bare Mo(110) slab, reaction [C4H9S]* + AlCl3 → Cl* + [C4H9S]AlCl2 at a full inhibitor layer of butanethiol (bound by BuSH → C4H9S* + ½ H2; 5.9 per nm²), 1.54 nm² cell, gas at 10 Pa by transition-state theory on r2SCAN+rVV10 (remark: not checked against measurements; from a constrained structure, not a true saddle; the products lie above the transition state; the top may be a constrained point on the way into the layer; with estimated vibrations) => activation energy for reaction out of the adsorbed state from the Arrhenius equation at 250 °C 2.29 eV, log10(A / s⁻¹) for the reaction from the adsorbed state at 250 °C 12.6, lg(k/s⁻¹) for the reaction starting from the adsorbed state, 250 °C -9.5, base-10 logarithm of the reactive sticking coefficient, 250 °C -21.6
disordered RuO2 layer on Ru(0001), with 3.8 OH per nm² (a model of ruthenium's native oxide), carrying the product of O-H* + MoO2Br2 → O-MoO2Br* + HBr, H2 adsorbed, 1.57 nm² cell by r2SCAN+rVV10 (remark: one patch of a glass that a learned potential made) => shortest H(molecule)–H(surface) distance 2.07 angstrom, net Bader charge of the adsorbed molecule 0.01 e
bare TiN(100), reaction MoCl5 → MoCl4* + Cl* at a full inhibitor layer of CF3C2H4SH (bound by CF3C2H4SH → C3H4SF3* + ½ H2; 5.6 per nm²), 1.78 nm² cell, gas at 10 Pa by transition-state theory on optB88-vdW//r2SCAN+rVV10 (remark: not checked against measurements; from a constrained structure, not a true saddle; the top may be a constrained point on the way into the layer; with estimated vibrations) => lg(k/s⁻¹) for the reaction starting from the adsorbed state, 400 °C -27.1
bare Ir(111) slab, reaction MoCl5 → MoCl4* + Cl* at a full inhibitor layer of (dimethylamino)trimethylsilane (bound by SiMe3(NMe2) → SiC5H14N* + ½ H2; 1.9 per nm²), 1.59 nm² cell, gas at 10 Pa by transition-state theory on rev-vdW-DF2//r2SCAN+rVV10 (remark: not checked against measurements; from a constrained structure, not a true saddle; the adsorbed precursor is ionized, so this holds only at about one per cell; the inhibitors move aside, over an unknown barrier; the product can fall back, so it assumes a further step that takes 1 s; the rate leaves out the wait in a deeper state, so may be far too fast; the top may be a constrained point on the way into the layer; the top may be too high; with estimated vibrations) => log10 of the net rate per site in s⁻¹ at 250 °C, for this reaction in the absence of competing ones 0.7
amorphous MoO$_3$ with 4.1 OH/nm² (model of the native oxide on Mo), reaction Hf(NMe2)4 → Hf(NMe2)3* + NMe2* (Hf(NMe2)4 = tetrakis(dimethylamido)hafnium) at a full inhibitor layer of pyridine (bound by pyridine → C5H4N* + H*; 2.0 per nm²), 1.46 nm² cell by r2SCAN+rVV10 (remark: not checked against measurements; a surface atom is drawn up, over an unknown barrier; from a constrained structure, not a true saddle; its electronic state is in doubt; one patch of a glass that a learned potential made) => E$_{TS}$ relative to the separated reactants -0.95 eV, activation barrier relative to the adsorbed state 0.09 eV, inhibitor-induced shift in transition-state energy (inhibited minus uninhibited surface, each at its best site) 0.31 eV
bare Ru(0001) slab, reaction [C4H6O2]H* + RuO4 → [C4H6O2]ORuO2(OH)* at a full inhibitor layer of butanoic acid (bound by nPrCOOH → C4H7O2* + ½ H2; 6.3 per nm²), less one molecule per cell,, 1.57 nm² cell by r2SCAN+rVV10 (remark: an unconfirmed saddle) => net Bader charge of the reacting C atom at the TS -0.07 e, net Bader charge of the reacting H atom at the TS 0.47 e
wurtzite CoO(0001) with 5.7 bridging OH per nm² (a model of cobalt's native oxide), reaction O-H* + RuCpEt(CO)2 → O-RuEt(CO)2* + CpH (RuCpEt(CO)2 = dicarbonyl(cyclopentadienyl)(ethyl)ruthenium), 1.40 nm² cell, gas at 10 Pa by transition-state theory on r2SCAN+rVV10 (remark: this method missed its lab check on sticking probabilities) => log10 of the net rate per site in s⁻¹ at 150 °C, for this reaction in the absence of competing ones -6.8, log10 of the net rate per site in s⁻¹ at 250 °C, for this reaction in the absence of competing ones -5.9, log10 of the net rate per site in s⁻¹ at 350 °C, for this reaction in the absence of competing ones -5.2, log10 of the net rate per site in s⁻¹ at 450 °C, for this reaction in the absence of competing ones -4.8
bare W(110) slab, reaction PC8H19O3* → C8H18 + PHO3* at a full inhibitor layer of octylphosphonic acid (bound by OctPO3H2 → PC8H18O3* + ½ H2; 5.4 per nm²), 1.48 nm² cell by r2SCAN+rVV10 (remark: this method missed its lab check on layers' densities and losses) => activation energy 1.91 eV
bare Cu(111), RuO4 adsorbed on a full inhibitor layer of 1-octanethiol (bound by OctSH → C8H17S* + ½ H2; 6.1 per nm²), 1.48 nm² cell by r2SCAN+rVV10 => nearest-neighbor distance from the molecule's O to inhibitor H 2.50 angstrom, elevation of the precursor's Ru above the highest non-hydrogen atom of the undisturbed layer 3.0 angstrom, net Bader charge of the adsorbed molecule -0.34 e
hydroxylated monoclinic HfO$_2$($\bar{1}$11) surface with 2.3 terminal and 2.3 bridging OH groups per nm², reaction MoF6 → MoF5* + F*, 1.31 nm² cell, gas at 10 Pa by transition-state theory on HSE06-D3(BJ)//r2SCAN+rVV10 (remark: r2SCAN+rVV10 missed its lab check on sticking probabilities; a higher saddle may lie on the way; an unconfirmed saddle; from a constrained structure, not a true saddle; includes a rearrangement of the surface; other bonds change too; the adsorbed and transition states count from slightly different forms of the surface; the adsorbed molecule has a nearly broken bond) => lg(k/s⁻¹) for the reaction starting from the adsorbed state, 250 °C 4.4
amorphous SiO$_2$ surface bearing 4.1 OH groups per nm², reaction C8H18O3P* + H2 → OctPO3H2 + H* at a full inhibitor layer of octylphosphonic acid (bound by OctPO3H2 + OH* → PC8H18O3* + H2O; 4.1 per nm²), 1.45 nm² cell, gas at 10 Pa by transition-state theory on HSE06-D3(BJ)//r2SCAN+rVV10 (remark: r2SCAN+rVV10 missed its lab check on layers' densities and losses; one patch of a glass that a learned potential made; the reference surface relaxed to a lower form; the slab has a lower form) => activation energy for reaction out of the adsorbed state from the Arrhenius equation at 250 °C 1.57 eV, lg(k/s⁻¹) for the reaction starting from the adsorbed state, 250 °C -3.7, log10(k$_{rev}$/s⁻¹) at 250 °C 5.8, −k$_B$ d ln k$_{des}$/d(1/T) of the gaseous product at 250 °C 1.33 eV, log10[k$_{des}$(product) (s⁻¹)] at 250 °C 8.7, base-10 logarithm of the reactive sticking coefficient, 250 °C -17.4
bare Co(0001) slab, reaction CoCp(CO)2 → Co(CO)2* + C5H5* (CoCp(CO)2 = dicarbonyl(cyclopentadienyl)cobalt) at a full inhibitor layer of butanethiol (bound by BuSH → C4H9S* + ½ H2; 6.1 per nm²), 1.47 nm² cell, gas at 10 Pa by transition-state theory on rev-vdW-DF2//r2SCAN+rVV10 (remark: not checked against measurements; from a constrained structure, not a true saddle; the inhibitors move aside, over an unknown barrier; the top may be a constrained point on the way into the layer; with estimated vibrations) => activation energy for reaction out of the adsorbed state from the Arrhenius equation at 250 °C 4.17 eV, lg(k/s⁻¹) for the reaction starting from the adsorbed state, 250 °C -28.1, base-10 logarithm of the reactive sticking coefficient, 250 °C -43.5